DFT results

| Formula | Symmetry | Functional | Remark | Total magnetic moment per atom [μB per atom] | lab value |
|---|---|---|---|---|---|
| Y₂SnTe₇ | Cmmm, orthorhombic | optB86b-vdW | - | 0.00 | - |
| KTa₂RuSe₃ | P2₁/m, monoclinic | vdW-DF3-opt2 | - | 0.00 | - |
| Sc₄Tc₃Ni | Im3̄m, cubic | r2SCAN | - | 0.00 | - |
| LiNiCr(PO₄)₂ | Pmn2₁, orthorhombic | r²SCAN+U | - | 0.00 | - |
| SrPbCu₄O₄ | P2₁/c, monoclinic | r²SCAN+U | - | 0.00 | - |
| RbAuH3 | I4/mmm | r²SCAN+rVV10 | - | 0.00 | - |
| Mg₄P₆ON₁₂ | I4̄3m, cubic | r2SCAN | - | 0.00 | - |
| alpha-quartz SiO₂ | P3₂21, trigonal | HSE06 | - | 0.00 | - |
| half-Heusler MnIrSb | - | r2SCAN | the magnetic order is undecided | 1.15 | saturation moment per atom 1.27 μB (C1_b half-Heusler) |
| CaPt₂AuO₆ | Cmmm, orthorhombic | r2SCAN | - | 0.00 | - |
| Ag₂CoSnS₄ | I4̄, tetragonal | r²SCAN+rVV10 | - | 0.00 | - |
| CoRhSe₃ | Pna2₁, orthorhombic | r2SCAN | - | 0.00 | - |
| KHf2Zr4As3Te6 | C2/m | r2SCAN | - | 0.00 | - |
| CaLaO2 | R-3m | r2SCAN | - | 0.00 | - |
| Zr₂SiS₂ | P4/nmm, tetragonal | r2SCAN | - | 0.00 | - |
| BiNOF₆ | R3, rhombohedral | r²SCAN+rVV10 | - | 0.00 | - |
| PtSi₃P₄ | I4̄2m, tetragonal | r2SCAN | - | 0.00 | - |
| SrTi₂O₅ | Pmmn, orthorhombic | r2SCAN | - | 0.00 | - |
| Cd₂HfNbO₆ | R3̄, rhombohedral | r2SCAN | - | 0.00 | - |
| Sn₂NbSe₂ | P6₃/mmc, hexagonal | rev-vdW-DF2 | - | 0.00 | - |
| AgInGa | Fmmm | r2SCAN | - | 0.00 | - |
| TaW₂ | P4/mmm, tetragonal | r2SCAN | - | 0.00 | - |
| NaLi₁₁P₄ | P3m1, trigonal | r²SCAN+rVV10 | - | 0.00 | - |
| Ga₂Se₅ | C2, monoclinic | r²SCANh | - | 0.00 | - |